With DFT-r2SCAN, we obtain for Zn substituting for Sn in CaIrGaSn (Cmc21) (1 in 8) an a of 4.250 angstrom, a unit-cell parameter b of 10.59 angstrom, a lattice parameter c of 7.297 angstrom, an avg. dopant–NN distance (12 neighbors) of 3.034 angstrom and a ΔV/V (per-atom volumes) of -0.527 %. Calculations on Cl substituting for Se (site 3 of 3) in ordered Mg0.375Zn0.625S0.625Se0.375 (Pm) (1 in 6) with DFT-r2SCAN yield an a of 6.878 angstrom, a unit-cell parameter b of 3.974 angstrom, a lattice parameter c of 12.98 angstrom, an avg. dopant–NN distance (4 neighbors) of 2.588 angstrom and a ΔV/V (per-atom volumes) of 1.050 %. With DFT-r2SCAN, we obtain for Al3Ga4CuLa2 (C222) an a of 6.128 angstrom, a unit-cell parameter b of 6.136 angstrom and a lattice parameter c of 10.59 angstrom. Calculations on Pb substituting for In in ordered In0.25Ga0.5Al0.25As (P-42m) (1 in 4) with DFT-r2SCAN yield an a of 5.804 angstrom, a lattice parameter c of 5.818 angstrom, an avg. dopant–NN distance (4 neighbors) of 2.740 angstrom and a ΔV/V (per-atom volumes) of 1.516 %. With DFT-r2SCAN, we obtain for Pb substituting for Bi in BiRhS (P213) (1 in 8) an a of 6.182 angstrom, an avg. dopant–NN distance (4 neighbors) of 2.710 angstrom and a ΔV/V (per-atom volumes) of -0.155 %. Calculations on Ca4Pt2Pd (R-3m) with DFT-r2SCAN yield an a of 4.922 angstrom, a lattice parameter c of 24.02 angstrom, a calculated density of 6.494 g/cm³, a ⟨d_NN⟩ of 3.004 angstrom and a separation of the closest pair of atoms of 2.996 angstrom. With DFT-r2SCAN, we obtain for Bi substituting for Cd (site 4 of 5) in Cd5HgTe6 (P1) (1 in 10) an a of 4.697 angstrom, a unit-cell parameter b of 8.099 angstrom, a lattice parameter c of 12.34 angstrom, an avg. dopant–NN distance (4 neighbors) of 3.055 angstrom and a ΔV/V (per-atom volumes) of 3.171 %. With r2SCAN+D3(BJ), we obtain for TaW3Se6Te2 (Pmm2) an a of 3.395 angstrom, a unit-cell parameter b of 13.31 angstrom and a lattice parameter c of 5.889 angstrom. With DFT-r2SCAN, we obtain for Ge substituting for Si in ordered MgSn0.5Si0.5N2 (I-42m) (1 in 5) an a of 4.528 angstrom, a lattice parameter c of 9.513 angstrom, an avg. dopant–NN distance (4 neighbors) of 1.872 angstrom and a ΔV/V (per-atom volumes) of 1.048 %. With DFT-r2SCAN, we obtain for In substituting for Sn (3-fold site) in ordered Sn0.5Ge0.5S0.25Te0.75 (R3m) (1 in 8) an a of 4.227 angstrom, a lattice parameter c of 44.05 angstrom, an avg. dopant–NN distance (3 neighbors) of 2.936 angstrom and a ΔV/V (per-atom volumes) of -1.059 %. Calculations on Si3CGe2 (C2221) with DFT-r2SCAN yield an a of 5.184 angstrom, a unit-cell parameter b of 15.17 angstrom and a lattice parameter c of 5.122 angstrom. With DFT-HSE06, we obtain for SrZnBiF (P4/nmm) an a of 4.377 angstrom, a lattice parameter c of 9.642 angstrom, a calculated density of 6.851 g/cm³, a ⟨d_NN⟩ of 2.675 angstrom and an average nearest-neighbor distance around Bi (CN = 4) of 2.811 angstrom. With DFT-r2SCAN, we obtain for Ga6InN7 (R3) an a of 8.555 angstrom and a lattice parameter c of 7.929 angstrom. Calculations on Sb substituting for Si (site 2 of 5) in ordered W0.6Mo0.4Si2 (I4/mmm) (10% Sb) with DFT-r2SCAN yield an a of 3.245 angstrom, a lattice parameter c of 40.14 angstrom, an avg. dopant–NN distance (10 neighbors) of 2.852 angstrom and a ΔV/V (per-atom volumes) of 5.211 %. With DFT-r2SCAN, we obtain for Zn5Pd4Zr (P4/mmm) an a of 3.082 angstrom, a lattice parameter c of 15.55 angstrom, a calculated density of 9.486 g/cm³, a ⟨d_NN⟩ of 2.650 angstrom and a separation of the closest pair of atoms of 2.615 angstrom. With DFT-r2SCAN, we obtain for Sn substituting for B (site 2 of 2) in Al4B3As7 (Imm2) (1 in 6) an a of 3.848 angstrom, a unit-cell parameter b of 26.50 angstrom, a lattice parameter c of 5.423 angstrom, an avg. dopant–NN distance (4 neighbors) of 2.627 angstrom and a ΔV/V (per-atom volumes) of 5.732 %. Calculations on Ge substituting for Al (next to 6 C) in Al2CO (R-3m) (1 in 16) with DFT-r2SCAN yield an a of 3.074 angstrom, a lattice parameter c of 29.43 angstrom, an avg. dopant–NN distance (6 neighbors) of 2.230 angstrom and a ΔV/V (per-atom volumes) of 1.610 %. With DFT-r2SCAN, we obtain for In substituting for Si (site 6 of 6) in PdSi3P2 (P1) (1 in 18) an a of 4.854 angstrom, a unit-cell parameter b of 5.592 angstrom, a lattice parameter c of 8.145 angstrom, an avg. dopant–NN distance (4 neighbors) of 2.521 angstrom and a ΔV/V (per-atom volumes) of 1.681 %. With DFT-r2SCAN, we obtain for AgW3 (Immm) an a of 3.303 angstrom, a unit-cell parameter b of 4.467 angstrom, a lattice parameter c of 8.803 angstrom, a calculated density of 16.86 g/cm³, a ⟨d_NN⟩ of 2.688 angstrom and a separation of the closest pair of atoms of 2.658 angstrom. Calculations on Sn substituting for Si in Y2Pd5Si2 (P4/mmm) (1 in 8) with DFT-r2SCAN yield an a of 4.170 angstrom, a lattice parameter c of 9.004 angstrom, an avg. dopant–NN distance (5 neighbors) of 2.582 angstrom and a ΔV/V (per-atom volumes) of 2.037 %. Calculations on Ni2PtCo (P4mm) with DFT-PBEsol yield an a of 2.602 angstrom, a lattice parameter c of 6.930 angstrom, a calculated density of 13.14 g/cm³, a ⟨d_NN⟩ of 2.483 angstrom and a separation of the closest pair of atoms of 2.435 angstrom. With DFT-r2SCAN, we obtain for Ga substituting for Pt in PtPd2Ni9 (P4/mmm) (1 in 4) an a of 3.609 angstrom, a lattice parameter c of 10.82 angstrom, an avg. dopant–NN distance (12 neighbors) of 2.529 angstrom and a ΔV/V (per-atom volumes) of -0.422 %. Calculations on SnPb3S4 (Pm) with rVV10 yield an a of 6.013 angstrom, a unit-cell parameter b of 4.241 angstrom and a lattice parameter c of 8.486 angstrom. Calculations on Ca substituting for Na (12-fold site) in Na2Ge3P3 (P-1) (1 in 8) with DFT-r2SCAN yield an a of 3.625 angstrom, a unit-cell parameter b of 8.903 angstrom, a lattice parameter c of 11.41 angstrom, an avg. dopant–NN distance (12 neighbors) of 3.352 angstrom and a ΔV/V (per-atom volumes) of -0.335 %. With r2SCAN+rVV10, we obtain for Ti substituting for Te (6-fold site) in Te4O9 (R-3) (1 in 8) an a of 9.355 angstrom, a lattice parameter c of 13.96 angstrom and a ΔV/V (per-atom volumes) of -2.420 %. With r2SCAN+D3(BJ), we obtain for CrTa2S6 (C2/m) an a of 15.42 angstrom, a unit-cell parameter b of 3.388 angstrom, a lattice parameter c of 7.127 angstrom, a calculated density of 5.672 g/cm³, a ⟨d_NN⟩ of 2.396 angstrom and a lattice parameter β (conventional cell) of 107.6 degrees. With DFT-PBEsol, we obtain for Sr substituting for Np in NpH3 (P-3m1) (1 in 12) an a of 3.637 angstrom, a lattice parameter c of 6.508 angstrom, an avg. dopant–NN distance (11 neighbors) of 2.401 angstrom and a ΔV/V (per-atom volumes) of 1.557 %. With DFT-r2SCAN, we obtain for Sc4Sb3Se (Cmmm) an a of 8.195 angstrom, a unit-cell parameter b of 11.56 angstrom and a lattice parameter c of 4.085 angstrom. Calculations on Rb substituting for Sr (8-fold site) in beta-Sr2SiO4 (P21/c) (1 in 8) with DFT-r2SCAN yield an a of 5.746 angstrom, a unit-cell parameter b of 7.150 angstrom, a lattice parameter c of 11.19 angstrom, an avg. dopant–NN distance (8 neighbors) of 2.804 angstrom and a ΔV/V (per-atom volumes) of 3.970 %. With DFT-r2SCAN, we obtain for Hf3Ti2VN6 (P3m1) an a of 3.096 angstrom and a lattice parameter c of 15.07 angstrom. Calculations on ordered Sn0.75Si0.25O2 (Immm) with DFT-r2SCAN yield an a of 6.151 angstrom, a unit-cell parameter b of 6.546 angstrom, a lattice parameter c of 6.565 angstrom, a calculated density of 6.436 g/cm³, a ⟨d_NN⟩ of 1.901 angstrom and an average nearest-neighbor distance around Sn (CN = 6) of 2.055 angstrom. Calculations on AlLa2Si (Amm2) with DFT-r2SCAN yield an a of 4.137 angstrom, a unit-cell parameter b of 4.607 angstrom, a lattice parameter c of 11.61 angstrom, a calculated density of 4.997 g/cm³, a ⟨d_NN⟩ of 2.897 angstrom and a separation of the closest pair of atoms of 2.574 angstrom.